Computed values

Crystal; Symmetry; measured; Functional; Magnetic moment [μB/atom]
Rb2MoO4; P-421c; -; r2SCAN meta-GGA; 0.0
ditungsten carbide; Pnma; -; r2SCAN meta-GGA; 0.0
Cs2C2O5; P2_1; -; r2SCAN meta-GGA; 0.0
NaCoAsO4; P21; -; DFT (PBE); 0.0
gold(I) sulfide; Pn-3m; -; HSE06+D3; 0.0
cesium auride oxide; P6_3/mmc; -; r2SCAN meta-GGA; 0.0
L12 Mn3Ge; Pm-3m; Mn3Ge (D0_22, I4/mmm): saturation moment per atom 0.23 μB (298 K, composition Mn3.4Ge); DFT (PBE); 0.4
Mn4Si; Immm; -; r2SCAN meta-GGA; 0.0
SrGaSn; P-6m2; -; r2SCAN meta-GGA; 0.0
Li4Mo3O11; C2; -; r2SCAN meta-GGA; 0.0
Ba2Pd4GaSn; Pmm2; -; r2SCAN+rVV10; 0.0
CsLiBe2O3; Cm; -; r2SCAN+rVV10; 0.0